DD-PBE0 on HSE06 geometries predicts that a technetium atom occupying a silicon lattice site in alpha-quartz silica (charge 0, spin 1/2, about C2 symmetry, nucleus: Si with 4 O at 1.61 to 1.62 Å, 3.16 Å from the atom with the most spin, mean of 2 alike) (remark: the ground state is unsure) has a net spin on the atom (in its Voronoi cell) of 0.005 electrons.

HSE06 predicts that Sn on C's site next to a vacancy of C in C in Fd-3m (charge -1, spin 1/2, about C2h symmetry, nucleus: C with 4 C at 1.52 to 1.55 Å, 2.4 Å from the atom with the most spin, mean of 4 alike) has a principal ¹³C hyperfine value (smallest in size) of 7.18 MHz, a principal ¹³C hyperfine value (middle in size) of 7.29 MHz, a principal ¹³C hyperfine value (largest in size) of 12.6 MHz and a core-polarization part of the isotropic ¹³C hyperfine coupling of -1.72 MHz.

HSE06 on r2SCAN geometries gives an In atom (bonded to 5 O; 2.67 Å from the defect) at an O vacancy (charge +2; the missing O was bonded to 2 In and 2 Zn; nearest metals In at 2.4 Å, In at 2.7 Å, Zn at 2.7 Å, Zn at 2.7 Å and Zn at 2.7 Å) in In-Zn-O in the amorphous phase (In:Zn at. ratio 1:1) (remark: such values missed their lab check, which had only other elements; a learned potential made the glass) a quadrupole coupling C_Q of ¹¹⁵In of -227 MHz.

HISS gives an oxygen vacancy defect next to a carbon atom occupying an oxygen lattice site in beta-gallium(III) oxide (on the O site with 4 Ga neighbours at a mean 2.01 Å and the O site with 3 Ga neighbours at a mean 1.87 Å, net spin 0 μB at charge +2 and 1 μB at charge +1, in a metastable form at charge +1) (remark: one charge is never the lowest (negative U)) a mass-weighted displacement ΔQ between the charge states (+2/+1) of 9.15 amu^½ Å and a largest displacement of an atom between the charge states (+2/+1) of 1.03 Å.

ωB97M-V/SMD//B3LYP-D4 with 12 explicit outer waters and a learned potential's vibrations gives the aqueous conversion of [Co(NO3)3(H2O)3]⁻ (octahedral, quartet, ligand bound by 3 O) to [Co(NO3)3(H2O)]⁻ (tetrahedral, quartet, ligand bound by 3 O) (balanced by liquid water; ligand, in any protonation state: nitrate) (remark: not checked against measurements; unsure by about 10 kJ/mol) a standard Gibbs energy change at 25 °C of 33.0 kJ/mol.

optB86b-vdW on r2SCAN geometries predicts that diffusion of interstitial manganese in Nb₂N (diniobium nitride) in P3̄1m (remark: not checked against measurements) has a migration barrier (within the (001) plane) of 0.72 eV, a upper bound on the migration barrier (in all three dimensions) of 1.27 eV, a solution energy at the highest saddle (against bulk Mn) of 5.06 eV, an energy of the true interstitial above the lowest form, where it takes a host atom's site of 0.10 eV and a migration barrier as a true interstitial, never resting on a host atom's site of 0.62 eV.

r2SCAN ΔSCF predicts that a Ga atom (with a share of the trapped electrons; neighbours O at 1.88, 1.89 and 1.95 Å; nearest metal Ga at 2.62 Å; 1.5 Å from the defect) at an O vacancy (charge 0; the missing O was bonded to 2 Ga and 1 Zn; nearest metals Ga at 1.5 Å, Ga at 1.5 Å, Zn at 2.3 Å, Ga at 2.9 Å and Ga at 3.3 Å) in Ga-Zn-O in the amorphous phase (Ga:Zn at. ratio 2:1) (remark: not checked against measurements; a learned potential made the glass) has a core-level Ga 2p binding-energy shift (relative to its element's mean in the defect-free film) of -0.30 eV.

LDA gives a stack of 6 MoS₂ monolayers in AbA/BcB/AbA/BcB/CaC/BcB order from the bottom (sites lettered from the bottom, anions in capitals) (remark: not checked against measurements) a spacing between the facing atomic planes of layers 1 and 2 (from the bottom) of 2.888 Å, a spacing between the facing atomic planes of layers 2 and 3 (from the bottom) of 2.899 Å, a spacing between the facing atomic planes of layers 3 and 4 (from the bottom) of 2.901 Å, a spacing between the facing atomic planes of layers 4 and 5 (from the bottom) of 2.897 Å and a spacing between the facing atomic planes of layers 5 and 6 (from the bottom) of 2.888 Å.

PBE0-D3(BJ)/SMD//B3LYP-D4 with no outer waters predicts that the aqueous-phase substitution reaction [Au(NH₂OH)(H₂O)]⁺ + NH₂OH → [Au(NH₂OH)₂]⁺ + H₂O (ligand, in any protonation state: hydroxylamine) (remark: the same calculation in ωB97M-V/SMD missed its lab check; the method's mean absolute error on like measurements is 10.0 log units) has a log10 of the binding constant at 25 °C of 10.2.

TASK on r2SCAN geometries predicts that InAlP₂:C (space group P-4m2) with C substituting 1.56% of P, [C_P] = 3.4×10²⁰ cm⁻³ (ordered alloy, periodic array of neutral dopants, at the undoped r2SCAN lattice, no spin-orbit coupling) (remark: not checked against measurements) has a band velocity relative to the undoped band's (corrected for the array's band folding, at the Fermi surface) of 0.98, a spectral weight kept by the unfolded band (at the Fermi surface) of 97 %, a share of the band on C (at the Fermi surface) of 1.9 % and a share of the band on the replaced atom before doping (at the Fermi surface) of 1.2 %.

HSE06 on r2SCAN geometries predicts that an In atom (bonded to 5 O; to 6 O without the defect; 2.57 Å from the defect) at an O vacancy (charge 0; the missing O was bonded to 4 In; nearest metals In at 1.5 Å, In at 1.9 Å, In at 2.4 Å, In at 2.6 Å and In at 3.7 Å) in amorphous In-Ga-Zn-O (In:Ga:Zn = 10:1:1) (remark: such values missed their lab check, which had only other elements; a learned potential made the glass; includes a lasting rearrangement of the glass) has a quadrupole coupling C_Q of ¹¹⁵In of -318 MHz.

rev-vdW-DF2//r2SCAN+rVV10 gives C2H4 adsorbed on a free monolayer of WS2 (coverage 0.72 per nm², intact) (remark: not checked against measurements) an adsorption energy (negative if bound) of -0.19 eV.

HSE06 gives a lanthanum atom occupying a zirconium lattice site next to a carbon atom occupying an oxygen lattice site in monoclinic zirconium dioxide in P2₁/c (in its lowest form at each charge) (remark: the supercell may bias an open shell's anisotropy; it may have changed its form; not checked against measurements) a change in formation energy at -2% biaxial strain in the (001) plane (charge 0) of 212 meV.

harmonic transition-state theory on RPBE//rev-vdW-DF2 gives the reaction Hf(NH2)Cp2Cl2* → HfCp2Cl2* + NH2* on Hf/N-terminated HfN(100) a log10 of the backward rate constant in s⁻¹ (300 °C, per site at unit coverages) of 4.1.

optB86b-vdW predicts that an antiparallel bilayer of SnS2 sliding from AbC AcB to AbC BaC stacking (at +2% biaxial strain, sites lettered from the bottom, anions in capitals) (remark: not checked against measurements) has a peak interlayer shear stress of 424 MPa.

ωB97X-D3(BJ) predicts that the gas-phase formation of InHF₂ and SiHCl₂F from InF₃ and SiH₂Cl₂ via ligand exchange has a reaction entropy at 298 K and 1 bar of 7.4 J/(mol K) and a zero-point contribution to the reaction enthalpy of -2.3 kJ/mol.